IGZO (InGaZnO₄) [No. 10], gallium–oxygen divacancy (V_Ga–V_O), with its cations ordered, on the O site with 2 Ga + 2 Zn neighbours at a mean 2.03 Å, net spin 1 μB at charge +2 and 2 μB at charge +1, in a metastable form at charge +1 by r²SCAN (remark: one charge is never the lowest (negative U); a lower electronic state was found; one charge would lose its carrier to a band; from an extrapolated curve; such barriers missed their lab check, and real ones can be far lower) → ΔEb for electron capture, q = +2 (classical, from potential energy curves along the configuration coordinate) 0.34 eV, Marcus electron-capture barrier, q = +2 0.36 eV, Eb (Marcus), hole capture, q = +1 0.24 eV
clean ruthenium (0001) versus OH-terminated amorphous HfO₂ (6.7 OH/nm²), initial uptake of HfI4 after the inhibitor butylphosphonic acid (100 Pa; a full layer wherever it stays), precursor at 10 Pa by transition-state theory on r²SCAN+rVV10 (no better than guessing on published processes) (remark: this method missed its lab check on sticking probabilities; first steps on ideal surfaces, not a film's selectivity; one patch of a glass that a learned potential made; this approach missed its lab check on selectivity; uptake on HfO2 is rough; uptake on Ru(0001) may be too low) → log10[uptake rate on Ru(0001) / uptake rate on HfO₂] at 150 °C -44.4, log10[uptake rate on Ru(0001) / uptake rate on HfO₂] at 250 °C -35.8
amorphous In-Zn-O with In:Zn = 2:1, O atom (neighbours In at 2.10 Å (which has 6 O), Zn at 2.11 Å (5 O), In at 2.12 Å (6 O), In at 2.23 Å (4 O); 2.9 Å from the defect) at an O vacancy (charge +1; the missing O was bonded to 2 In and 1 Zn; nearest metals Zn at 2.0 Å, In at 2.0 Å, In at 2.0 Å, In at 3.6 Å and Zn at 3.6 Å) by r²SCAN (remark: not checked against measurements; a learned potential made the glass; the structure isn't a minimum in HSE06; it may ionize in a larger cell; this form is never the stable one in HSE06) → oxygen-17 isotropic hyperfine coupling (HFC) -72.0 MHz, principal ¹⁷O hyperfine coupling constant of smallest magnitude -59.0 MHz, ¹⁷O hyperfine coupling Ayy (intermediate-magnitude principal value) -60.0 MHz, ¹⁷O HFC tensor principal value of greatest magnitude -97.0 MHz
aqueous cleavage of the Sn-O bond of Sn(CH3)(OH)2-OSn(OH)2CH3 (a cluster model of a tin-oxo resist) by OH⁻, 3 further explicit waters, etchant at 1 mol/L, hydrolysis by r²SCAN-D4/SMD//B3LYP-D4 (remark: this method missed its lab check; includes the metal's uptake of water; the metal may hold too few waters; forms with a further bridge, which can be much lower, were left out) → ΔG(separated reactants → reactant complex) at 25 °C -63.6 kJ mol⁻¹, Gibbs free energy of the product complex relative to the separated reactants at 25 °C -41.1 kJ mol⁻¹
CH₃CH₂CH₂* ⟶ CH₃CHCH₂* + H* at the Ni-terminated (100) facet of δ-phase Ni₂Si (lattice constants b < a < c) by RPBE//rev-vdW-DF2 → forward barrier Ea,fwd, referenced to the adsorbed reactant 0.25 eV
sinoite (disilicon dinitride oxide), interstitial Cl (Clᵢ) by HSE → shortest Cl–N separation, defect charge +1 1.76 Å, shortest Cl–O separation, defect charge 0 2.26 Å, shortest Cl–O separation, defect charge -1 2.66 Å
P21/c HfO₂ co-doped with 12.5% Gd and 6.25% Ti on the cation sublattice, charge-compensated by vacancies on 3.12% of O sites, stress-free, one quasi-random Hf26Gd4Ti2O62 cell by GGA-PBEsol (remark: not checked against measurements) → smallest pseudocubic lattice constant 5.150 Å, median of the three pseudocubic lattice parameters 5.208 Å, maximum pseudocubic lattice parameter 5.276 Å
amorphous SiO2 with 4.1 OH per nm², reaction O-[C4H12NSi]* + AlMe3 → O-AlMe2* + [C4H12NSi]Me (AlMe3 = trimethylaluminium) at a full inhibitor layer of bis(dimethylamino)dimethylsilane (bound by SiMe2(NMe2)2 + H* → SiC4H12N* + C2H7N; 2.1 per nm²), less one molecule per cell,, 1.45 nm² cell by optB88-vdW//r²SCAN+rVV10 (remark: not checked against measurements; one patch of a glass that a learned potential made; the reference layer relaxed to a lower form; the slab has a lower form) → apparent barrier (transition state vs. separated reactants) 0.84 eV, Ea from the adsorbed state 2.01 eV, energy change of reaction from isolated reactants to adsorbed products -0.96 eV, ΔEr for non-interacting reactants going to non-interacting products 0.25 eV
Al₂O₃/Al₀.₂₅Ga₀.₇₅N(0001), O atom (bonded to 3 Al at 1.74 to 1.97 Å; 1.1 Å from the defect's centre; 4.7 Å into the amorphous Al2O3 from the interface at the N face (000-1) of Al0.25Ga0.75N) at an O vacancy (charge +2; 3.9 Å into the amorphous Al2O3 from the interface at the N face (000-1) of Al0.25Ga0.75N) in a stack by PBEsol ΔSCF on HSE06 geometries (remark: atoms' shifts narrowly missed their lab check; one small model of the interface; the glass has partly ordered; includes a wider rearrangement of the stack; atoms move off their sites) → EB − ⟨EB⟩ for O 1s (average taken inside the amorphous Al₂O₃ without the defect) 1.08 eV, O 1s ΔBE (initial-state part, ref. mean BE inside a-Al₂O₃ without the defect) 1.03 eV, O 1s CLS, screening part (ref. mean line inside defect-free a-Al₂O₃) 0.05 eV
the gas-phase reaction Al(CH3CH(CH2)CH3)2(CH2CHCH2) → Al(CH3CH(CH2)CH3)(CH2CHCH2) + CH3CH(CH2)CH3 by ωB97M-V//PBE0-D3(BJ) (remark: not checked against measurements) → reaction enthalpy at 298 K 326.5 kJ mol⁻¹
amorphous In-Zn-O with In:Zn = 1:1, O atom (of those within 4 Å) whose 1s level changes most at an O vacancy holding two H (charge 0) by LAK ΔSCF on r²SCAN geometries (remark: not checked against measurements; a learned potential made the glass; some sites include a lasting rearrangement of the glass) → avg. ΔBE(O 1s) (4 sites, vs. mean O BE of the defect-free film) 0.09 eV, minimum ΔEB(O 1s) over 4 sites, referenced to the mean for O in the defect-free film -0.15 eV, O 1s binding energy minus its mean over O atoms in the defect-free film, highest of 4 sites 0.41 eV, 1σ scatter in ΔEB(O 1s) over 4 sites 0.23 eV
heterostructure of monolayer PtS₂ on polar monolayer α-In₂Se₃, 2×2 on √3×√3 cells, rotated by 30°, the polar layer strained to fit, the polar layer's dipole away from PtS2, which lies on its sixfold side by rev-vdW-DF2 (remark: not checked against measurements) → interlayer binding energy 14.57 meV/Å^2, d_int (distance between the layers' facing atomic planes) 3.210 Å, out-of-plane electrostatic potential difference Δφ, vacuum above minus below -1.180 V
CH3C(CH2)CH2 adsorbed on N/Ti-terminated TiN(100) by rev-vdW-DF2 (remark: this method missed its lab check) → formation energy (reference species: CH₄(g), H₂(g)) 2.86 eV
the reaction 10/3 Al3Ti(s) + TiCl4(g) → 13/3 TiAl2(s) + 2/3 [AlCl3]2(g) by r²SCAN+rVV10//rev-vdW-DF2 (remark: this method missed its lab check, putting depositions too far uphill) → electronic energy change of the reaction, ΔE -0.46 eV, Gibbs free energy of reaction at 200 °C and 1 bar partial pressure of each gas -0.17 eV, Gibbs free energy of reaction at 300 °C and 1 bar partial pressure of each gas -0.12 eV, Gibbs free energy of reaction at 400 °C and 1 bar partial pressure of each gas -0.07 eV
substitutional C impurity at a lattice site 4.6 Å beneath the (100) surface of W, C relaxes off the site by rev-vdW-DF2 → vertical position of C above the clean surface's outermost atoms -3.15 Å, shift of C from its lattice site 1.49 Å, closest carbon–tungsten contact distance 2.11 Å, Bader effective charge of C -1.38 e, largest shift in a host atom's position 0.48 Å
gas-phase dissociative ionization e⁻ + RhCp(OH2) → Rh(OH2)⁺ + Cp + 2 e⁻ by PBE0-D3(BJ)//ωB97X-D3(BJ) (remark: not checked against measurements; a structure keeps a stray imaginary mode) → 0 K thermochemical threshold energy 9.62 eV
AlAs [F-43m], slip by 1/2[1-10] on (110) by r²SCAN (remark: not checked against measurements) → unstable stacking fault energy γ_usf with relaxation only normal to the slip plane 1618 mJ/m², normalised shear displacement at the peak of the γ-line, out-of-plane relaxation only 0.5, peak restoring shear stress from the GSFE curve, normal-only relaxation 13.43 GPa
NH₂ on H-covered Ru(0001) (θ_H = 1 ML, fcc hollows), coverage 0.99 per nm², intact by RPA@PBEsol//r²SCAN+rVV10 (remark: not checked against measurements; at best metastable, as a reacted form is lower in r2SCAN+rVV10; a bond of the surface opens) → adsorption energy (negative if bound) -1.83 eV
amorphous oxide with a metal composition of In:Ga:Zn = 3:1:1, In atom (neighbours O at 2.04, 2.11, 2.15, 2.17, 2.24 and 2.25 Å; nearest metal Zn at 2.91 Å; 3.69 Å from the defect) at interstitial H (charge 0; as H on metal; nearest metals Zn at 1.7 Å, In at 1.9 Å, In at 3.4 Å, In at 3.5 Å and Zn at 3.6 Å) by LAK on r²SCAN geometries (remark: a learned potential made the glass; the structure isn't a minimum in HSE06; this form is never the stable one in HSE06) → integrated s spin density within the atom's PAW sphere -0.002 electrons, p-electron spin moment of the atom within its PAW sphere -0.003 electrons, d-projected spin population within the atomic PAW sphere 0.001 electrons
dissociation of SiHF* into SiH* and F* on Si-terminated hexagonal MoSi₂(10-11) by rev-vdW-DF2 (remark: not checked against measurements) → ΔEr (each adsorbed species calculated separately) -0.17 eV
bare (111)-oriented Cu₂O surface, ordered monolayer of the thiol C7H8S (R-SH → RS* + H*, R = benzyl, H* on a surface anion) by BEEF-vdW on rev-vdW-DF2 geometries (remark: not checked against measurements; a non-stoichiometric surface may be more stable; a small difference, which magnifies errors; at one density or more, the molecules pull a cation off the surface, and may etch it; at one density or more, includes a rearrangement of the surface) → ΔE_rxn per additional molecule for a coverage change from 3.23 to 4.84 nm⁻² (exothermic if negative) -1.3 eV
gas-phase reaction SiMe3(vinyl) → SiHMe3 + C2H2 by r²SCAN-D4//PBE0-D3(BJ) (remark: not checked against measurements) → enthalpy of activation at 298 K (one step) 347.0 kJ mol⁻¹
amorphous Ga-Zn oxide (Ga:Zn = 1:2), Zn atom (neighbours O at 1.95, 1.98, 2.01 and 2.06 Å; H at 1.81 Å; nearest metal Ga at 2.89 Å; 1.81 Å from the defect) at interstitial H (charge 0; as H on metal; nearest metals Zn at 1.8 Å, Zn at 2.3 Å, Zn at 2.4 Å, Ga at 2.7 Å and Ga at 2.8 Å) by HSE06 on r²SCAN geometries (remark: a learned potential made the glass; the structure isn't a minimum in HSE06; this form is never the stable one in HSE06) → integrated s spin density within the atom's PAW sphere -0.005 electrons, p-electron spin moment of the atom within its PAW sphere 0.006 electrons, d-projected spin population within the atomic PAW sphere 0.040 electrons
Al(CH₃)BrCl adsorbed on the Al-terminated (110) surface of γ-TiAl by detailed balance with unit sticking on r²SCAN+rVV10//rev-vdW-DF2 (remark: the same calculation in rev-vdW-DF2 missed its lab check on binding energies; the slab's lower magnetic state isn't used) → log10(kd/s⁻¹) for desorption at 200 °C -2.1, log10(kd/s⁻¹) for desorption at 300 °C 1.3, log10(kd/s⁻¹) for desorption at 400 °C 3.6
the transition state of the gas-phase protolysis NbF5 + HCOOH → Nb(HCOO)F4 + HF, singlet path by ωB97X-D3(BJ) → length of the Nb-F bond being cleaved 2.33 Å, Mayer bond order of the breaking Nb–F bond 0.29, length of the H-O bond being cleaved 1.58 Å, Mayer bond order of the breaking H–O bond 0.08, bond-forming Nb···O distance 2.13 Å, Mayer bond order (MBO) of the Nb–O bond being formed 0.85
gas-phase dissociation (CH2SiCl2)2⁺ → C2H3Cl4Si2⁺ (SMILES Cl[Si]1(Cl)[CH][Si](Cl)(Cl)C1) (rearranged) + H, parent molecule: 1,1,3,3-tetrachloro-1,3-disilacyclobutane by ωB97M-V//ωB97X-D3(BJ) (remark: not checked against measurements) → D(0 K) 2.89 eV
gaseous Al(N(CH3)2)I2, 10 Pa in 100 Pa of N2 by unimolecular rate theory on CCSD(T)//PBE0-D3(BJ) (remark: the same calculation in ωB97M-V missed its lab check on main-group rates) → log10 of the total unimolecular decomposition rate constant in s⁻¹ at 100 °C, one-step channels -10.2, log10 of the total unimolecular decomposition rate constant in s⁻¹ at 200 °C, one-step channels -5.2, log10 of the total unimolecular decomposition rate constant in s⁻¹ at 300 °C, one-step channels -1.9, log10 of the total unimolecular decomposition rate constant in s⁻¹ at 400 °C, one-step channels 0.4, temperature where the summed rate of all one-step unimolecular decomposition channels equals 0.01 s⁻¹ 300 °C
an isolated pair of neutral Ne and I atoms, lowest electronic state found, relative to the separate atoms by scalar-relativistic PBE0 (remark: not checked against measurements) → interatomic potential at 1.1 Å 57.62 eV, interatomic potential at 1.2 Å 37.36 eV, interatomic potential at 1.3 Å 24.88 eV, interatomic potential at 1.4 Å 17.01 eV, interatomic potential at 1.5 Å 11.88 eV, interatomic potential at 1.6 Å 8.406 eV
NaCl-type AlN with 33.3% Ca and 16.7% Ta substitution on the cation sublattice, stress-free, one quasi-random Al24Ca16Ta8N48 cell by r²SCAN+rVV10 (remark: this method missed its lab check) → energy relative to the wurtzite phase 53.8 meV per formula unit
one N atom replacing one O atom in amorphous In-Ga-Zn oxide (In:Ga:Zn atomic ratio 1:4:1), charge 0, with N bonded to Ga at 1.91 Å, Ga at 1.93 Å, Ga at 1.99 Å by r²SCAN (remark: a learned potential made the glass) → Bader partial charge on that nitrogen -1.21 e
gas-phase ion-pair formation e⁻ + pyrrole → C4H4N⁺ (SMILES C1=C[N]C=C1) + H⁻ + e⁻ by r²SCAN-D4//ωB97X-D3(BJ) (remark: not checked against measurements; a ground state's spin is unsure) → 0 K thermochemical threshold energy 12.58 eV
iridium (Ir), Cu–vacancy pair moving on the Ir sublattice, path: the lowest for long-range travel by GGA-PBEsol (remark: a rival form or path lies close; this method missed its lab check) → migration volume (positive if pressure raises the barrier) 2.1 Å^3, minimum ∂Em/∂ε_biax over orientations, (111) plane, tensile strain positive -122 meV/%, dE_m/dε for in-plane biaxial strain, (111) plane (ε > 0 in tension, max. over orientations) -51 meV/%, lower limit over orientations of the slope of hopping barrier versus tensile strain, uniaxial loading along [100] -142 meV/%, max. dE_m/dε over orientations (uniaxial stress ∥ [100], tensile ε > 0) 39 meV/%